Calculated properties

| crystal | system | theory | remark | result |
|---|---|---|---|---|
| CH3CH(CH3)NH2* → CH3CH(CH3)NH* + H* on Co/Si-terminated CoSi2(110) | - | r2SCAN+rVV10//rev-vdW-DF2 | the same calculation in rev-vdW-DF2 missed its lab check | barrier height from the adsorbed reactant to the transition state 0.76 eV; TS energy vs. gas-phase reactant -0.65 eV |
| (CH3)2NNH2(a) → CH3N(CH2)NH2(a) + H(a) on Ru(0001) precovered with 1.3 2,3-dimethylbutadiene/nm² | 1.59 nm² cell, dmbd: 2,3-dimethylbutadiene | r2SCAN+rVV10//rev-vdW-DF2 | the same calculation in rev-vdW-DF2 missed its lab check on clean surfaces' barriers | barrier height from the adsorbed reactant to the transition state 0.64 eV |